* KBS2 (R-3c), Cs substituting for K, 1 in 6: DFT (PBEsol) ΔE_sub 0.0 eV
* tetragonal K2Sc2Bi2Se (I4/mmm), Sb replacing Se (Sb_Se), 1 of 5 replaced: DFT (r2SCAN) density of electronic states g(E) within roughly 0.4 eV on either side of the Fermi level 0.259 states/eV per atom
* Ag2CuPTe4 (I-4), Cd substituting for Ag (site 2 of 2), 1 in 8: optB88-vdW (remark: doubtful: it includes the strain energy of another functional's geometry) ΔE_sub -0.6 eV
* monoclinic CoNiCu2 (C2/m): DFT (r2SCAN) volume per atom 11 Å3/atom
* SrAgCu, (11-20) film, about 11 Å thick, with Cd for the outermost Ag: DFT (PBEsol) mean nearest-neighbour (NN) spacing 2.772 angstrom, separation of the outermost nuclei along the surface normal 9.390 angstrom, separation between a replacement atom and the closest atom in the rest of the thin film 2.568 angstrom
* cubic ZrV2O7 (Pa-3), Hf replacing vanadium (Hf_V), 1 of 8 replaced: hybrid DFT (HSE06) computed largest spacing between adjacent energy levels near the Fermi level 3.223 eV, computed HOMO-LUMO gap 0.640 eV, net spin magnetisation per cell 1 μ_B, largest local magnetic moment (spin contribution) 0.293 μ_B; vs experiment: undoped ZrV2O7 (Pa-3): optical gap 2.05 eV (ceramic, 298 K, UV-vis absorption)
* kagome-staircase Ni3V2O8, F replacing O (F_O) (site 2 of 3), 1 of 16 replaced: DFT (r2SCAN) (remark: doubtful) net spin magnetisation per cell 11 μ_B, largest local magnetic moment (spin contribution) 1.641 μ_B
* cubic BaF2 (Fm-3m), neutral H interstitial, 24-atom cell: DSH computed largest spacing between adjacent energy levels near the Fermi level 8.850 eV, computed HOMO-LUMO gap 8.850 eV, net spin magnetisation per cell 1 μ_B, largest local magnetic moment (spin contribution) 0.873 μ_B; vs experiment: undoped BaF2 (Fm-3m): band gap 10.5 eV